Computed values

formula & symmetry & measured & theory & shear modulus [GPa] & Young's modulus [GPa] & Poisson ratio & density [g/cm³] & hydrostatic bulk modulus [GPa] & universal anisotropy index \\
\hline
Na2MgMnO4 & P2/m & - & r2SCAN+U & 87.7 & 213 & 0.21 & 3.89 & 122 & 0.33 \\
LiOH·H$_{2}$O & #12 & density 1.5 g/cm³ & r2SCAN+rVV10 & 17.4 & 45.3 & 0.31 & 1.59 & 36.3 & 0.99 \\